| Crystal | Symmetry | Method | Bulk modulus [GPa] |
|---|---|---|---|
| GeAs₂Se₄ | #84 | r2SCAN+rVV10 | 16 |
| HfTaB4 | Immm | DFT-r2SCAN | 286 |
| Lu₂HfO₄S | #166 | DFT-r2SCAN | 168 |
| HfTi₄Ni₁₅ | #194 | DFT-r2SCAN | 210 |
| LaPaO₄ | #227 | DFT-r2SCAN | 190 |
| Zr4Au2C3 | P-3m1 | DFT-r2SCAN | 171 |
| NaCu₃O₄ | #223 | DFT-r2SCAN | 173 |
| ScPtAl | #62 | DFT-r2SCAN | 136 |
| Pd3AuS4 | P2/m | DFT-r2SCAN | 103 |
| (COTe)(CO₂)₇ | #146 | DFT-r2SCAN | 3 |
| Zr₅Cd₄ | #123 | DFT-PBEsol | 99 |
| Ga₂AlGe₃As₃O₁₈ | #102 | r2SCAN+rVV10 | 248 |
| Hf₂Ru₅Ga₂ | #164 | DFT-r2SCAN | 216 |
| TlAl₇W₁₂O₄₈ | #1 | DFT-r2SCAN | 36 |
| BaTbPt₄ | #216 | DFT-r2SCAN | 143 |
| Nb₅Ni₆Sn₆ | #8 | DFT-r2SCAN | 141 |
| TaW₂Co₂NiB₃ | #62 | DFT-r2SCAN | 333 |
| Pd₇Se₄ | #18 | DFT-r2SCAN | 120 |
| BaCo₂(AsO₄)₂ (barium cobalt arsenate) | #148 | r2SCAN+U | 67 |
| Ta₃Co₂Ni₄ | #139 | DFT-r2SCAN | 222 |
| Rb2InGaTe4 | I-42m | r2SCAN+rVV10 | 21 |
| delta-Pd₂Al₃ | - | DFT-r2SCAN | 141 |
| La₃NiAlO₇ | #173 | r2SCAN+U | 120 |
| GdMg₇Hg₂₄PTe₃₁ | #160 | r2SCAN+rVV10 | 42 |